{"compound": "reduced-density amorphous InGaZnO4 (ρ = 5.53 g cm⁻³)", "system": "O atom (bonded to 1 In, 1 Ga and 2 Zn; 3.22 Å from the defect) at interstitial H (charge +1; as a hydroxyl; nearest metals Ga at 2.3 Å, In at 2.8 Å, In at 2.9 Å, In at 3.2 Å and In at 3.3 Å)", "method": "LAK on r²SCAN geometries", "remark": "such values missed their lab check; a learned potential made the glass", "C_Q (e²qQ/h) of ¹⁷O [MHz]": 1.68}